Simulation summary

According to r2SCAN, triclinic Ba8Al10O5(BO3)12 (space group P-1, no. 2) has an elastic constant (C24) of 3.2 GPa, an elastic constant (C25) of 5.3 GPa, an elastic constant (C26) of 11.8 GPa, an elastic constant (C34) of -6.2 GPa, an elastic constant (C35) of 4.6 GPa and an elastic constant (C36) of 0.9 GPa.
According to HSE06, tetragonal Ti4O5 (space group I4/m, no. 87) has a calculated least direct gap of 1.53 eV.
At the r2SCAN level, rhombohedral ScNb3(PO4)6 (space group R3, no. 146) shows a mean Bader charge (Sc) of 2.25 e, a mean Bader charge (Nb) of 3.04 e, a mean Bader charge (P) of 3.92 e and a mean Bader charge (O) of -1.45 e.
According to r2SCAN, tetragonal Mg4IrAg3 (space group P4/mmm, no. 123) has an interband ε2 (3 eV) of 7.3 and an interband ε2 (5 eV) of 3.4.
According to r2SCAN, orthorhombic HfPd5 (space group Cmmm, no. 65) (remark: metallic, and in good metals electrons carry most of the heat) has an electronic thermal conductivity by Wiedemann Franz at 300 K of 110 W/(m K), a bulk over shear modulus of 2.51, a longitudinal sound speed of 4.73 km/s, a transverse sound speed of 2.41 km/s, a mean sound speed of 2.70 km/s, a Debye temperature of 322 K and a minimum lattice thermal conductivity of 0.85 W/(m K).
According to r2SCAN+rVV10 shifted to the HSE06 gap, C14H14ClNO4 (space group P-1) has a calculated onset above band gap of 0.04 eV, an onset of direct absorption at 10 per μm of 2.86 eV, a direct absorption at 589 nm of 0.00 per μm and an efficiency of an ideal solar cell 0.5 μm thick by direct absorption of 7.9 %.
According to r2SCAN+rVV10, orthorhombic Ba2Au2Bi (space group Immm, no. 71) has a resistivity times mean free path along worst axis of 61.4 ×10⁻¹⁶ Ω m².
According to r2SCAN, orthorhombic BaCl2·H2O (space group Pnma, no. 62) has a quadrupole coupling size (O) of 8.82 MHz and a highest NQR line (O) of 2.41 MHz.
According to r2SCAN+rVV10 shifted to the HSE06 gap, orthorhombic NaSr2Cd2Sb3 (space group Pnma, no. 62) has a refractive index at long wavelengths of 3.41, an electronic permittivity of 11.6, a refractive index at 589 nm of 4.16, a birefringence at long wavelengths of 0.083, a birefringence at 589 nm of 0.140 and an onset of direct absorption at 1 per μm of 1.03 eV.
According to r2SCAN, ScPtZn2 (space group Fm-3m) has a states at the Fermi level of 0.32 per eV per atom.
According to r2SCAN, hexagonal ScHfTi (space group P-6m2, no. 187) has a unscreened plasma energy of free electrons of 3.33 eV, a least unscreened plasma energy over polarisations of 3.04 eV, a lowest plasmon of 7.09 eV, a sunlight absorbed by an opaque piece of 45 %, a daylight through a 10 nm film of 18 % and a width of hyperbolic range of 0.00 eV.
At the r2SCAN level, GdAlCO (space group R-3m) shows a magnetisation of 0.74 T.
At the r2SCAN+U shifted to the HSE06 gap level, rhombohedral CoTiF6 (space group R-3, no. 148) shows a refractive index at 589 nm (across c) of 1.64 and a refractive index at 589 nm (along c) of 1.65.
According to r2SCAN, Li4Al3Ge3O12Cl sodalite has a field gradient's asymmetry (Ge) of 0.00, a quadrupole coupling size (Ge) of 1.96 MHz, a highest NQR line (Ge) of 0.327 MHz, a field gradient Vzz (O) of 8.75 ×10²¹ V/m², a field gradient's asymmetry (O) of 0.51 and a quadrupole coupling size (O) of 5.42 MHz.
At the r2SCAN+rVV10 level, hexagonal La2Ir2Te (space group P63/mmc, no. 194) shows a bulk modulus of 96 GPa.
According to r2SCAN shifted to the HSE06 gap, monoclinic RbOsNbO6 (space group Cm, no. 8) has a refractive index at long wavelengths of 2.59, an electronic permittivity of 6.70, a refractive index at 589 nm of 3.85, a birefringence at long wavelengths of 0.531, a birefringence at 589 nm of 3.018 and an onset of direct absorption at 1 per μm of 1.41 eV.